| crystal | symmetry | method | lowest optical vibration at Γ [cm⁻¹] |
|---|---|---|---|
| MgVO3 | Cmcm | r2SCAN | 93 |
| Sr2GdRuO6 | P21/c | r2SCAN | 81 |